Calculated properties

- FeCoIr2 [I-4m2]: DFT-r2SCAN mass per unit volume 16.06 g/cm^3, energy above the lowest-energy combination of other phases 101 meV per atom, energy of cohesion 5.93 eV atom⁻¹, electronic density of states at the Fermi level N(E_F) 0.88 per eV per atom
- CoHf2Se6 [C2/m]: r²SCAN+rVV10 mass per unit volume 7.48 g/cm^3, energy above the lowest-energy combination of other phases 187 meV per atom, energy of cohesion 4.81 eV atom⁻¹, electronic density of states at the Fermi level N(E_F) 0.10 per eV per atom
- iridium oxide (IrO2) [P-3m1]: r²SCAN+rVV10 mass per unit volume 10.86 g/cm^3, energy of cohesion 5.10 eV atom⁻¹, electronic density of states at the Fermi level N(E_F) 0.758 per eV per atom; vs expt.: IrO2 (tetragonal, P42/mnm): density = 11.7 g/cm³ (298 K), cohesive energy = 4.6736 eV per atom (0 K)
- SrRu2O4 [P-1]: DFT-r2SCAN mass per unit volume 6.47 g/cm^3, energy above the lowest-energy combination of other phases 108 meV per atom, energy of cohesion 5.29 eV atom⁻¹
- CoHfSnO6 [Pna2_1]: r²SCAN+U+rVV10 mass per unit volume 7.79 g/cm^3, energy above the lowest-energy combination of other phases 136 meV per atom
- ZrRuP2 [Pnma]: r²SCAN+rVV10 mass per unit volume 6.14 g/cm^3, energy above the lowest-energy combination of other phases 254 meV per atom, energy of cohesion 5.81 eV atom⁻¹, electronic density of states at the Fermi level N(E_F) 0.16 per eV per atom
- LiScVO4 [Cmcm]: DFT-r2SCAN mass per unit volume 3.53 g/cm^3, energy above the lowest-energy combination of other phases 95 meV per atom, energy of cohesion 6.05 eV atom⁻¹
- Ru2P2Se [P2_1]: r²SCAN+rVV10 mass per unit volume 7.48 g/cm^3, electronic density of states at the Fermi level N(E_F) 0.22 per eV per atom
- Sr4Mn3O9 [P321]: r²SCAN+U mass per unit volume 5.24 g/cm^3
- ZrSn2O6 [Pbcn]: DFT-r2SCAN mass per unit volume 6.48 g/cm^3, energy above the lowest-energy combination of other phases 31 meV per atom, energy of cohesion 5.71 eV atom⁻¹
- ScSbF6 [Imm2]: r²SCAN+rVV10 mass per unit volume 3.81 g/cm^3, energy above the lowest-energy combination of other phases 47 meV per atom, energy of cohesion 4.89 eV atom⁻¹
- Cu2Zr2O5 [P-1]: DFT-r2SCAN mass per unit volume 6.29 g/cm^3, energy above the lowest-energy combination of other phases 68 meV per atom, energy of cohesion 6.31 eV atom⁻¹, electronic density of states at the Fermi level N(E_F) 0.06 per eV per atom
- Fe6Si2B [P-62m]: DFT-r2SCAN mass per unit volume 6.94 g/cm^3, energy above the lowest-energy combination of other phases -21 meV per atom, energy of cohesion 5.10 eV atom⁻¹, electronic density of states at the Fermi level N(E_F) 0.36 per eV per atom
- YMg3AsP2 [Pnma]: r²SCAN+rVV10 mass per unit volume 3.12 g/cm^3, energy above the lowest-energy combination of other phases 85 meV per atom, energy of cohesion 3.87 eV atom⁻¹
- Nb3MnC [P4/nmm]: DFT-r2SCAN mass per unit volume 7.83 g/cm^3, energy above the lowest-energy combination of other phases 142 meV per atom, energy of cohesion 6.25 eV atom⁻¹, electronic density of states at the Fermi level N(E_F) 0.68 per eV per atom
- K3BiCd2O6 [C2/m]: r²SCAN+rVV10 mass per unit volume 5.96 g/cm^3, energy above the lowest-energy combination of other phases -54 meV per atom, energy of cohesion 3.58 eV atom⁻¹